First-principles data

1. LaYPd4 [F-43m]: r2SCAN L* (CIELAB colour) 78, a* 3, CIE b* 1, C* value in CIELAB color space 4